First-principles data

h-BN in P63/mmc, #194, Mg–Si complex (MgB–SiB), at the measured lattice, charge +1, spin 1/2, about C1 symmetry, nucleus: B with 3 N at 1.43 to 1.44 Å, 1.43 Å from the atom with the most spin by HSE06 (remark: in a test radical the isotropic part was over 25% off the all-electron value) → isotropic ¹¹B hyperfine coupling a -19.8 MHz, axial ¹¹B hyperfine coupling b (A∥ = a + 2b) 4.63 MHz